Computed values

We ran r²SCAN on Zr3Ge2 (P4/mbm) and found that its modulus of elasticity in shear is 85.5 GPa, its elastic modulus is 210 GPa, its Poisson ratio is 0.23, its mass per unit volume is 7.14 g/cm^3, its bulk modulus is 130 GPa and its universal anisotropy index A^U is 0.18.
We ran r²SCAN on NiMnCaP2 (I-4m2, no. 119) and found that its modulus of elasticity in shear is 61.6 GPa, its elastic modulus is 148 GPa, its Poisson ratio is 0.20, its mass per unit volume is 4.70 g/cm^3, its bulk modulus is 80.8 GPa and its universal anisotropy index A^U is 0.53.
We ran r²SCAN on AgTaHf (P4/nmm, no. 129) and found that its modulus of elasticity in shear is 60.2 GPa, its elastic modulus is 159 GPa, its Poisson ratio is 0.32, its mass per unit volume is 13.7 g/cm^3, its bulk modulus is 145 GPa and its universal anisotropy index A^U is 0.56.
When Zn20Ru2Y (Fd-3m, no. 227) is calculated with r²SCAN, the modulus of elasticity in shear is 61.2 GPa, the elastic modulus is 154 GPa, the Poisson ratio is 0.26, the mass per unit volume is 7.64 g/cm^3, the bulk modulus is 106 GPa and the universal anisotropy index A^U is 0.03.
We ran r²SCAN on PdNiMgSc (F-43m, no. 216) and found that its modulus of elasticity in shear is 35.3 GPa, its elastic modulus is 95.7 GPa, its Poisson ratio is 0.35, its mass per unit volume is 6.15 g/cm^3, its bulk modulus is 109 GPa and its universal anisotropy index A^U is 0.89.
We ran r²SCAN on ZrCrPt6 (P4/mmm) and found that its modulus of elasticity in shear is 97.9 GPa, its elastic modulus is 258 GPa, its Poisson ratio is 0.32, its mass per unit volume is 17.5 g/cm^3, its bulk modulus is 235 GPa and its universal anisotropy index A^U is 0.25.
When IrLa2 (P-3m1, no. 164) is calculated with r²SCAN+rVV10, the modulus of elasticity in shear is 11.2 GPa, the elastic modulus is 29.5 GPa, the Poisson ratio is 0.32, the mass per unit volume is 7.55 g/cm^3, the bulk modulus is 22.3 GPa and the universal anisotropy index A^U is 4.0.
When LaCo2Zn3 (Pmma) is calculated with r²SCAN, the modulus of elasticity in shear is 44.3 GPa, the elastic modulus is 114 GPa, the Poisson ratio is 0.28, the mass per unit volume is 7.57 g/cm^3, the bulk modulus is 86.4 GPa and the universal anisotropy index A^U is 0.07.